Crystal  Space group  Method  Mean atomic volume [Å³/atom]
perovskite GaYO3  Pnma  r²SCAN  11
Nb4O  I4/mmm  r²SCAN  15
Mg3SbN  Pm-3m  r²SCAN  16
Al2GaCuS5  C2  r²SCAN  20
Be16Mg7N15  P-1  SCAN  8
LiSmSi  P4/nmm  r²SCAN+rVV10  21
Mg12SbTe10I  P-42m  r²SCAN+rVV10  34
KSr7Ir4Ta4O24  P-1  r²SCAN  13
InW5Ta2Ti  P4/nmm  r²SCAN  17
ZnGeMoO6  P42nm  HSE  10
Ti28Au12Si2C21  P-3  r²SCAN  13
TiTl2O3  Pnma  r²SCAN+rVV10  19
Cs7Fe8Ge15O48As  P1  r²SCAN+U  18
Bi3SbSe4S4  Cm  vdW-DF-cx  25
SrAlAsTe  Pca21  HSE  32
Zr2GeO6  C2/c  GGA-PBEsol  11